Calculated properties

amorphous InGaZnO4 (cooled at 3 K/ps), O atom (of a hydroxyl; neighbours In at 2.12 Å (which has 6 O), In at 2.14 Å (6 O); H at 0.980 Å; 0.98 Å from the defect) at interstitial H (charge +1; as a hydroxyl; nearest metals Ga at 2.5 Å, Ga at 2.5 Å, In at 2.7 Å, In at 2.7 Å and In at 3.0 Å)
functional: r2SCAN with half a core hole
remark: such values missed their lab check; a learned potential made the glass
shift of the onset of the O K-edge absorption (relative to the same atom without the defect): 2.44 eV
shift of the centroid of the O K-edge absorption (relative to the same atom without the defect): 1.90 eV

amorphous In-Ga-Zn oxide (In:Ga:Zn = 1:1:4), O atom (of a hydroxyl; neighbours Ga at 1.92 Å (which has 4 O), Zn at 2.09 Å (4 O), Zn at 2.14 Å (4 O); H at 1.004 Å; 1.0 Å from the defect) at interstitial H (charge +1; as a hydroxyl; nearest metals Ga at 2.5 Å, Zn at 2.5 Å, Zn at 2.5 Å, Zn at 2.6 Å and Zn at 2.9 Å)
functional: LAK with a full core hole on r2SCAN geometries
remark: such values missed their lab check; a learned potential made the glass
shift of the onset of the O K-edge absorption (relative to the same atom without the defect): 2.02 eV
shift of the centroid of the O K-edge absorption (relative to the same atom without the defect): 0.86 eV

amorphous mixed oxide of indium, gallium and zinc in the atomic proportions 10:1:1, O atom (neighbours Ga at 1.87 Å (which has 4 O), In at 2.11 Å (4 O), In at 2.15 Å (5 O); 2.5 Å from the defect) at an O vacancy (charge 0; the missing O was bonded to 3 In; nearest metals In at 1.8 Å, In at 2.3 Å, In at 2.3 Å, In at 3.1 Å and In at 3.6 Å)
functional: LAK with a full core hole on r2SCAN geometries
remark: such values missed their lab check; a learned potential made the glass; it may ionize in a larger cell
shift of the onset of the O K-edge absorption (relative to the same atom without the defect): -0.52 eV
shift of the centroid of the O K-edge absorption (relative to the same atom without the defect): -0.08 eV

a-InGaO (In:Ga = 3:1), O atom (neighbours Ga at 1.81 Å (which has 4 O), In at 2.12 Å (5 O), In at 2.16 Å (5 O); 3.39 Å from the defect) at an O vacancy (charge 0; the missing O was bonded to 4 In; nearest metals In at 1.9 Å, In at 2.1 Å, In at 2.3 Å, In at 3.0 Å and Ga at 3.2 Å)
functional: r2SCAN with half a core hole
remark: such values missed their lab check; a learned potential made the glass; it may ionize in a larger cell
shift of the onset of the O K-edge absorption (relative to the same atom without the defect): -0.31 eV
shift of the centroid of the O K-edge absorption (relative to the same atom without the defect): 0.07 eV